Computed values

compound & symmetry & case & theory & remark & A$_{iso}$(⁶⁹Ga) [MHz] & dipolar hyperfine coupling T(⁶⁹Ga) (A∥ = A$_{iso}$ + 2T) [MHz] \\
\hline
wurtzite gallium nitride & P6$_{3}$mc, #186 & Fe replacing Ga paired with Be replacing Ga, charge 0, spin 3, about C1 symmetry, nucleus: Ga with 4 N at 1.95 Å, 3.17 Å from the atom with the most spin & hybrid DFT (HSE06) & a state with opposed spins is lower; not HSE06's ground state; the isotropic part lacks core polarization & 5.33 & 0.84 \\
beta-gallium oxide & C2/m, #12 & Ir replacing Ga, charge +2, spin 1, on the Ga site with 6 O at a mean 2.00 Å, about Cs symmetry, nucleus: Ga with 6 O at 1.90 to 2.21 Å, 3.17 Å from the atom with the most spin, mean of 2 alike & r2SCAN on HSE06 geometries & the isotropic part lacks core polarization; in a test radical the isotropic part was over 25% off the all-electron value & 18.2 & 1.54 \\